HSE06 gives barium iridium zinc oxide (Ba₂IrZnO₆) (Fm3̄m, cubic) (remark: doubtful: it includes the strain energy of another functional's geometry) an enthalpy of formation of -1.79 eV per atom.
PET-MAD-S 1.6 (machine-learned potential) predicts that intermetallic RuZn₇ (Fm3̄m, cubic) (-2% strain applied along the [001] axis) has a strain energy of 1.108 meV atom⁻¹ and a uniaxial stress σ (positive in tension) of -1.305 GPa.
PET-OMAD-S (machine-learned potential) gives strontium scandium gold selenide (SrScAuSe₃) (P2₁/m, monoclinic) an enthalpy of formation of -1.40 eV per atom.
r2SCAN predicts that Mo2Co5Rh (Amm2) has a magnetization M of 0.41 μB per atom.